CuAl2O4 (Imma), double counting: following, bands: pbesol, kelvin: 600 / PBEsol+DMFT at 600 K with no U on the anions / relative DMFT spectral weight of the magnetic ions at the poorer gap edge (taken as 0 for no gap or a gap set by a wide band): 38 %
Zn2SnO3(CO3) (P-1) / r²SCAN+rVV10 / calculated bandgap energy: 1.96 eV
monoclinic In2MgN4Si (P2_1/c) / r2SCAN / calculated bandgap energy: 1.84 eV
wurtz-stannite Ag2CdGeS4, (0 1 0) face / r2SCAN / E_vac − E_VBM: 5.70 eV
rhombohedral Li5O8Rh3 (R-3m) / r2SCAN / ρ: 5.40 g/cc / ΔE vs. competing phases: 5 meV per atom / cohesive energy E_c: 4.49 eV/atom / density of states at the Fermi level: 0.06 per eV per atom
trigonal CuS2Y (P3m1) / r²SCANh / magnetic moment: 0.00 Bohr magnetons per atom
Mn2IrAl (Pmmn) / r2SCAN / magnetic moment: 0.00 Bohr magnetons per atom
tetragonal Cd2FP (I4_1/amd) / r²SCAN+rVV10 / magnetic moment: 0.00 Bohr magnetons per atom
trigonal InVO4 (indium vanadate) (P3_121) / r2SCAN / electronic dielectric permittivity ε_el (r2SCAN meta-GGA): 3.34
monoclinic CuO5TeTi (P2_1/c) / r²SCAN+rVV10 / formation energy: -1.85 eV/atom
monoclinic Al5Be2GaN10Si2 (P2_1) / G0W0 with spin-orbit coupling / calculated bandgap energy: 6.67 eV
triclinic AsK7MgO24RbReSrW4 (P1), no spin / HSE06 / formation energy: -2.16 eV/atom
rhombohedral C3NNb4 (R-3m) / r2SCAN / ρ: 7.89 g/cc / ΔE vs. competing phases: 19 meV per atom / cohesive energy E_c: 7.47 eV/atom / density of states at the Fermi level: 0.27 per eV per atom
rhombohedral NiSb2Te5 (R-3m) / r²SCAN+rVV10 / V/N: 28.1 Å³/atom
orthorhombic HfMg2O6V2 (Pnma) / r²SCAN+U / V/N: 10.8 Å³/atom
CsLiMg3Co8Si16O40F8 (C2) / r²SCAN+U+rVV10 / formation energy: -2.81 eV/atom
trigonal Al2CoGa (P-3m1) / r2SCAN / largest local moment: 0.37 μ_B / saturation magnetic polarisation J_s: 0.06 T / absolute DOS spin polarization at E_F: 2 %
Ti3Ni2Al (Fd-3m) / r2SCAN / ρ: 5.59 g/cc / ΔE vs. competing phases: 7 meV per atom / cohesive energy E_c: 4.93 eV/atom / density of states at the Fermi level: 0.77 per eV per atom
tetragonal Cu2O4Th (I4_1/a) / r2SCAN / magnetic moment: 0.00 Bohr magnetons per atom
vanadium dioxide(B) (C2/m) / r2SCAN / volume increase of the Li-filled structure relative to the unfilled host: 2.5 % / V_avg for Li intercalation: 2.22 V / average binding energy of interstitial Li: 2.22 eV / lithium atoms accommodated per host formula unit: 0.25 / energy above competing phases after full Li insertion: 38 meV per atom
rhombohedral AuRhS2 (R-3m) / r2SCAN / magnetic moment: 0.00 Bohr magnetons per atom
tetragonal bismuth cobaltite (P4mm) / r²SCAN+U / magnetic moment: 0.00 Bohr magnetons per atom
monoclinic Mg3SeTe2 (Cc), (1 0 1) face / r²SCAN+rVV10 / surface energy γ: 0.51 J m⁻²
SrInGaO4 (Pmn21) / r2SCAN / formation energy: -2.28 eV/atom